DFT results

* lutetium-doped HfO2, antipolar orthorhombic phase (Pbca), 6.25% of cation sites doped, 1.56% of oxygen sites vacant as compensation, lattice-matched to the polar phase's (001) plane under 0% biaxial strain, own minimum-energy orientation, cation disorder from a single Hf30Lu2O63 SQS: HSE06 on r2SCAN+rVV10 geometries (remark: not checked against measurements) HOMO energy relative to the polar Pca2_1 film, anion-aligned -0.09 eV, conduction band minimum relative to that of the polar Pca21 film (aligned at the anions) 0.00 eV
* zinc-doped ZrO2, antipolar orthorhombic phase (Pbca), 3.12% of cation sites doped, 1.56% of oxygen sites vacant as compensation, lattice-matched to the polar phase's (001) plane under 0% biaxial strain, own minimum-energy orientation, cation disorder from a single Zr31ZnO63 SQS: HSE06 on r2SCAN+rVV10 geometries (remark: not checked against measurements) HOMO energy relative to the polar Pca2_1 film, anion-aligned -0.10 eV, conduction band minimum relative to that of the polar Pca21 film (aligned at the anions) -0.03 eV
* tetragonal (P42/nmc) HfO2 with Y on 6.25% of the cation sites and compensating vacancies on 1.56% of the O sites, clamped to the polar phase's (111) plane at 0% biaxial strain, in its own lowest orientation, one quasi-random Hf30Y2O63 cell: HSE06 on r2SCAN+rVV10 geometries (remark: not checked against measurements) HOMO energy relative to the polar Pca2_1 film, anion-aligned -0.05 eV, conduction band minimum relative to that of the polar Pca21 film (aligned at the anions) 1.11 eV
* antipolar orthorhombic (Pbca) ZrO2, clamped to the polar phase's (011) plane at 0% biaxial strain, in its own lowest orientation: HSE06 on r2SCAN+rVV10 geometries (remark: not checked against measurements) HOMO energy relative to the polar Pca2_1 film, anion-aligned -0.13 eV, conduction band minimum relative to that of the polar Pca21 film (aligned at the anions) -0.16 eV
* Hf0.5Zr0.5O2:Al (Pca2₁, 12.5% cation-site substitution, 3.12% of O sites vacant for charge balance), lattice-matched to the polar phase's (111) plane under 0% biaxial strain, own minimum-energy orientation, cation disorder from a single Hf14Zr14Al4O62 SQS: HSE06 on r2SCAN+rVV10 geometries (remark: not checked against measurements; the polar phase is strongly distorted; a more distorted form of the stress-free polar phase is lower; the best-oriented polar phase is strongly distorted) HOMO energy relative to the polar Pca2_1 film, anion-aligned 0.00 eV, conduction band minimum relative to that of the polar Pca21 film (aligned at the anions) 0.00 eV
* HfO2 (polar orthorhombic, No. 29) doped with La and Nb on 6.25% and 6.25% of the cation sites respectively, lattice-matched to the polar phase's (001) plane under 0% biaxial strain, own minimum-energy orientation, cation disorder from a single Hf28La2Nb2O64 SQS: HSE06 on r2SCAN+rVV10 geometries (remark: not checked against measurements) HOMO energy relative to the polar Pca2_1 film, anion-aligned 0.00 eV, conduction band minimum relative to that of the polar Pca21 film (aligned at the anions) 0.00 eV
* tetragonal (P42/nmc) ZrO2 with Be on 3.12% of the cation sites and compensating vacancies on 1.56% of the O sites, clamped to the polar phase's (111) plane at -2% biaxial strain, in its own lowest orientation, one quasi-random Zr31BeO63 cell: HSE06 on r2SCAN+rVV10 geometries (remark: not checked against measurements) HOMO energy relative to the polar Pca2_1 film, anion-aligned -0.10 eV, conduction band minimum relative to that of the polar Pca21 film (aligned at the anions) 0.50 eV
* vacancy-compensated Y-doped Hf0.5Zr0.5O2 (monoclinic, P21/c) with 12.5% Y on cation sites and 3.12% vacancies on O sites, lattice-matched to the polar phase's (001) plane under -2% biaxial strain, own minimum-energy orientation, cation disorder from a single Hf14Zr14Y4O62 SQS: HSE06 on r2SCAN+rVV10 geometries (remark: not checked against measurements) HOMO energy relative to the polar Pca2_1 film, anion-aligned -0.11 eV, conduction band minimum relative to that of the polar Pca21 film (aligned at the anions) -0.28 eV
* P21/c monoclinic phase of Hf0.5Zr0.5O2 with Ce dopants occupying 12.5% of cation sites, lattice-matched to the polar phase's (111) plane under +2% biaxial strain, own minimum-energy orientation, cation disorder from a single Hf14Zr14Ce4O64 SQS: HSE06 on r2SCAN+rVV10 geometries (remark: not checked against measurements) HOMO energy relative to the polar Pca2_1 film, anion-aligned -0.16 eV, conduction band minimum relative to that of the polar Pca21 film (aligned at the anions) 0.21 eV
* barium-doped Hf0.5Zr0.5O2, antipolar orthorhombic phase (Pbca), 3.12% of cation sites doped, 1.56% of oxygen sites vacant as compensation, lattice-matched to the polar phase's (111) plane under -1% biaxial strain, own minimum-energy orientation, cation disorder from a single Zr16Hf15BaO63 SQS: HSE06 on r2SCAN+rVV10 geometries (remark: not checked against measurements) HOMO energy relative to the polar Pca2_1 film, anion-aligned -0.09 eV, conduction band minimum relative to that of the polar Pca21 film (aligned at the anions) 0.05 eV
* barium-doped ZrO2, antipolar orthorhombic phase (Pbca), 6.25% of cation sites doped, 3.12% of oxygen sites vacant as compensation, lattice-matched to the polar phase's (001) plane under +2% biaxial strain, own minimum-energy orientation, cation disorder from a single Zr30Ba2O62 SQS: HSE06 on r2SCAN+rVV10 geometries (remark: not checked against measurements) HOMO energy relative to the polar Pca2_1 film, anion-aligned -0.15 eV, conduction band minimum relative to that of the polar Pca21 film (aligned at the anions) 0.04 eV
* lanthanum-doped tetragonal HfO2 (space group P42/nmc) with La on 6.25% of its cation sites and compensating vacancies on 1.56% of its O sites, lattice-matched to the polar phase's (111) plane under -1% biaxial strain, own minimum-energy orientation, cation disorder from a single Hf30La2O63 SQS: HSE06 on r2SCAN+rVV10 geometries (remark: not checked against measurements; the tetragonal cell is distorted, and is tetragonal only on average) HOMO energy relative to the polar Pca2_1 film, anion-aligned 0.02 eV, conduction band minimum relative to that of the polar Pca21 film (aligned at the anions) 0.77 eV
* vacancy-compensated Ga-doped ZrO2 (monoclinic, P21/c) with 6.25% Ga on cation sites and 1.56% vacancies on O sites, lattice-matched to the polar phase's (001) plane under +3% biaxial strain, own minimum-energy orientation, cation disorder from a single Zr30Ga2O63 SQS: HSE06 on r2SCAN+rVV10 geometries (remark: not checked against measurements; the polar phase is strongly distorted) HOMO energy relative to the polar Pca2_1 film, anion-aligned 0.00 eV, conduction band minimum relative to that of the polar Pca21 film (aligned at the anions) 0.26 eV
* polar orthorhombic HfO2 (space group 29) with a cation-site Ce fraction of 12.5%, lattice-matched to the polar phase's (001) plane under +2% biaxial strain, own minimum-energy orientation, cation disorder from a single Hf28Ce4O64 SQS: HSE06 on r2SCAN+rVV10 geometries (remark: not checked against measurements) HOMO energy relative to the polar Pca2_1 film, anion-aligned -0.01 eV, conduction band minimum relative to that of the polar Pca21 film (aligned at the anions) 0.06 eV